Calculated properties

r²SCAN+rVV10 predicts that the sodium nickel aluminum oxide NaNi3AlO8 (#164) has a formation energy of -1.53 eV per atom.
r²SCAN+rVV10 predicts that ClFGd (#160) has a formation energy of -3.01 eV per atom.
r²SCAN+U gives the gallium vanadium oxide Ga2V3O8 (#12) a formation energy of -2.38 eV per atom.
r²SCAN+rVV10 predicts that half-Heusler FeTeZr has a formation energy of -0.47 eV per atom.
DFT-r2SCAN predicts that the lithium iron aluminum oxide LiFe4AlO8 (#12) has a formation energy of -2.03 eV per atom.
DFT-r2SCAN gives Ag2BCl5 (#2) a formation energy of -0.84 eV per atom.
DFT-r2SCAN predicts that the sodium copper zinc fluoride NaCuZnF6 (#148) has a formation energy of -2.28 eV per atom.
DFT-HSE06 predicts that the cesium zinc sulfide Cs2Zn3S4 (#13) has a formation energy of -1.11 eV per atom.
DFT-r2SCAN predicts that the lutetium platinum boride Lu5Pt3B (#193) has a formation energy of -0.94 eV per atom.
DFT-PBE gives ILu3S4 (#9) a formation energy of -1.84 eV per atom.
DFT-r2SCAN gives the cobalt tin selenide Co2SnSe4 (#31) a formation energy of -0.34 eV per atom.
DFT-r2SCAN predicts that EuNbO3 (Pm-3m) has a formation energy of -3.05 eV per atom.
r²SCAN+rVV10 predicts that 3R-tantalum carbosulfide has a formation energy of -1.08 eV per atom.
DFT-HSE06 gives CdI2-type vanadium(II) chloride a formation energy of -1.89 eV per atom. In the lab, it shows a formation enthalpy of -452 kJ/mol (298 K).
r²SCAN+U gives the cesium potassium cerium iodide Cs2KCeI6 (#225) a formation energy of -1.74 eV per atom.
DFT-r2SCAN predicts that Mn4FeAl8 (Immm) (no spin) has a formation energy of -0.02 eV per atom.
r²SCAN+D4 gives Br3INb (#9) a formation energy of -0.89 eV per atom.
DFT-r2SCAN gives the Nb-Ir-Be compound NbIrBe (#189) a formation energy of -0.64 eV per atom.
DFT-r2SCAN predicts that KCuAsO4 (Cc) has a formation energy of -1.42 eV per atom.
DFT-r2SCAN gives Hf3Ni2Os3B2 (Pmma) a formation energy of -0.67 eV per atom.
r²SCAN+rVV10 gives the strontium mercury fluoride SrHg2F6 (#174) a formation energy of -2.52 eV per atom.
DFT-r2SCAN gives Ca4GaGe (P4/mmm) a formation energy of -0.49 eV per atom.
DFT-r2SCAN gives Ho2S3 (R-3c) a formation energy of -2.39 eV per atom.
DFT-r2SCAN predicts that the silver mercury oxide Ag2HgO2 (#92) has a formation energy of -0.27 eV per atom.
r²SCAN+rVV10 gives Ba4FI4N (#58) a formation energy of -2.15 eV per atom.
r²SCAN+U gives the yttrium iron oxide Y2FeO5 (#5) a formation energy of -2.99 eV per atom.
DFT-r2SCAN predicts that Fe2GeN3 (Cmc21) has a formation energy of -0.10 eV per atom.
DFT-PBE gives the Ir-Sn compound IrSn (#221) a formation energy of 0.13 eV per atom.
DFT-PBE predicts that the lithium aluminum arsenide Li8AlAs (#186) has a formation energy of -0.30 eV per atom.
DFT-r2SCAN gives LiSn2As2 (R-3m) a formation energy of -0.30 eV per atom.
DFT-PBE gives RbTaF6 (rubidium hexafluorotantalate) (#216) a formation energy of -3.24 eV per atom.
DFT-r2SCAN gives KLuO8S2 (#164) a formation energy of -2.22 eV per atom.